Crystal, Space group, Case, Method, Remark, Result, observed
Cs2GeCS, P-6m2, -, PBEsol, doubtful, "near-Fermi-level density of states (DOS, window half-width ≈ 0.2 eV) 0.594 states/eV per atom", -
Ge2BiSbTe5, P1, "V_Sb^{0} defect (site 2 of 2), 36-atom supercell, referenced to the pure elements", PET-OMat-S (machine-learned potential), -, energy of formation 0.94 eV, -
InAlO3, C2/m, -, PBEsol, -, formation enthalpy -2.34 eV atom⁻¹, -
MgZn5O6, Cm, -, PBE+D3(BJ), -, calculated max. energy gap near EF 1.042 eV; calculated energy gap between occupied and unoccupied states 1.042 eV, -
CoTi, -, "(110) film, about 8 Å thick, with Pt for the outermost Ti", PBE, -, mean NN distance 2.519 Å; thickness excluding van der Waals radii 6.419 Å; substituent–host nearest-neighbor distance in the film 2.579 Å, -
SnSi5C2, P-42m, -, r²SCAN, -, atomic volume 15.4 Å³ per atom, -
ordered Ta0.75Nb0.25NO, Cm, "Mo_Ta defect (site 1 of 3), 1 out of 12", HSE06@PBE, -, calculated energy gap between occupied and unoccupied states 1.529 eV; total magnetic moment per cell 1 μB; largest local magnetic moment (spin contribution) 0.722 μB, -
SrAl2Si2, P-3m1, -, PBE, -, "near-Fermi-level density of states (DOS, window half-width ≈ 0.4 eV) 0.124 states/eV per atom", -
LaYZr2O7, Imma, -, SevenNet-0+D3(BJ) (machine-learned potential), -, Debye temperature ΘD from the average sound velocity 512.9 K, -
Al2AsSb, Cm, "(010) surface, 5.3 Å film", LDA, -, "near-Fermi-level density of states (DOS, window half-width ≈ 0.2 eV) 0.259 states/eV per atom", -
Al4BAs5, Imm2, -, PBEsol, -, hole conductivity effective mass (directional harmonic mean) 0.213 mₑ, -
HfTa2C3, P-3m1, -, PBEsol, -, "near-Fermi-level density of states (DOS, window half-width ≈ 0.4 eV) 0.273 states/eV per atom", -
Sc6GaTe2, P-62m, -, PBE, doubtful: it includes the strain energy of another functional's geometry, formation enthalpy -0.72 eV atom⁻¹, -
Sr2SnS4, Ama2, "V_Sr^{0} defect (8-fold site), 28 atoms per supercell", HSE03, -, calculated max. energy gap near EF 3.200 eV; calculated energy gap between occupied and unoccupied states 0.000 eV, -
rock-salt AgCl(1 1 0), Fm-3m, 9.6 Å thick film, r2SCAN+rVV10, -, calculated energy band gap 1.32 eV, bulk AgCl (Fm-3m): band gap = 3.2 eV (298 K)
r-BN, R3m, "two-dimensional crystal, 1-layer slab", LDA, -, ionization energy 6.22 eV, -
ordered Zr0.5Ti0.5SeTe, -, "V_Te^{0} defect (next to 2 Ti and 1 Zr) in a sheet, 36-atom supercell, referenced to the pure elements", PBE, -, energy of formation 1.33 eV, -
NiIr3, Pm-3m, -, rSCAN, doubtful, atomic volume 13.5 Å³ per atom, -
W5Mo2, C2/m, -, PET-OMat-S (machine-learned potential), -, shear modulus (VRH average) 136.0 GPa; VRH Young's modulus 351.4 GPa; Poisson's ratio νH in the Hill approximation 0.292; polycrystalline longitudinal elastic wave velocity vl 5.309 km s⁻¹; polycrystalline transverse sound velocity 2.879 km s⁻¹; Debye temperature ΘD from the average sound velocity 379.1 K, -
SbNi2AlO6, R3, -, PBE, -, calculated max. energy gap near EF 0.903 eV; calculated energy gap between occupied and unoccupied states 0.903 eV, -
TaMoS2Se2, P-6m2, "neutral S-on-Se antisite, 24-atom cell, from the pure elements", MACE-MPA-0 (machine-learned potential), doubtful: it includes the strain energy of another functional's geometry, energy of formation -0.31 eV, -
CaFe2Si4O12, C2, "F_O defect (site 5 of 6), 1 out of 24", r²SCAN, not the ground state, calculated max. energy gap near EF 1.684 eV; calculated energy gap between occupied and unoccupied states 0.000 eV, -
TiSnS2Se2, Cm, "sheet, 3 layers", PBE, doubtful, workfunction 5.93 eV, -
Fe3Al, Fm-3m, -, PBE, -, lattice parameter along the a axis 5.738 Å, "a = 5.78 Å (DO3, given for 25-35 at.% Al)"
ferroelectric LiNbO3, -, "Hf_Nb defect, 1 out of 8", PBE, -, "lattice parameter along the a axis 5.200 Å; unit cell dimension c 14.06 Å; doped-site bond distance d_avg, averaged over the 3 nearest neighbours 2.039 Å; relative change in mean atomic volume 0.999 %", -
InI, Cmcm, "(100) surface, 9.5 Å film", LDA, doubtful: it includes the strain energy of another functional's geometry, specific surface energy 0.22 J/m^2, -
WCoAl, P3112, "(0001) surface, 10.7 Å film", PBEsol, -, specific surface energy 2.13 J/m^2, -
ordered Sc0.6In0.2Ga0.2N, R3m, -, SevenNet-0 (machine-learned potential), -, bulk elastic modulus 188 GPa, -
ReSTe, F-43m, "(001) surface, 15.0 Å film", PET-OMAD-S+D3(BJ) (machine-learned potential), -, specific surface energy 1.02 J/m^2, -
La2Bi, I4/mmm, -, PBE, -, "near-Fermi-level density of states (DOS, window half-width ≈ 0.4 eV) 1.218 states/eV per atom", -
CuAlCl4, P-42c, "Si_Al defect, 1 out of 4", PBEsol, -, "unit cell dimension c 10.07 Å; doped-site bond distance d_avg, averaged over the 4 nearest neighbours 2.210 Å; relative change in mean atomic volume 2.911 %", -
monoclinic Cu2GeS3, Cc, "(010) surface, 11.1 Å film", r²SCAN, -, electron affinity χ 4.56 eV, -